## TiAl7 in P4/mmm
r2SCAN results
electrical resistivity at 300 K: 17.0 μΩ cm

## epsilon-Cu<sub>3</sub>Sn in Pmmn
r2SCAN results
electrical resistivity at 300 K: 6.2 μΩ cm
measured: Cu3Sn (phase not stated): resistivity 8.93 μΩ cm (298 K)

## MoTc<sub>2</sub>Ti in Fm-3m
r2SCAN results
electrical resistivity at 300 K: 10.8 μΩ cm

## Ag<sub>4</sub>Li in I4/mmm
r2SCAN results
electrical resistivity at 300 K: 3.5 μΩ cm

## GaN<sub>4</sub>Zr<sub>6</sub> in Cmcm
r2SCAN results
electrical resistivity at 300 K: 60.0 μΩ cm

## ordered Li<sub>2</sub>MgGa<sub>0.5</sub>Al<sub>0.5</sub> in Cmm2
r2SCAN results
electrical resistivity at 300 K: 9.2 μΩ cm

## Zr5Al3C7 in P3m1
PBEsol results
electrical resistivity at 300 K: 26.9 μΩ cm

## Sc5Co2 in C2/c
r2SCAN results
electrical resistivity at 300 K: 357.8 μΩ cm

## Bi<sub>2</sub>HfNb in Amm2
r2SCAN results
electrical resistivity at 300 K: 94.3 μΩ cm

## HgOs<sub>5</sub>Ti<sub>6</sub> in P4/mmm
r2SCAN results
electrical resistivity at 300 K: 35.9 μΩ cm

## ordered Zr<sub>0.5</sub>Ti<sub>0.5</sub>N in R-3m
PBEsol results
electrical resistivity at 300 K: 15.5 μΩ cm

## DyPdCuSi2 in I-4m2
r2SCAN results
electrical resistivity at 300 K: 11.2 μΩ cm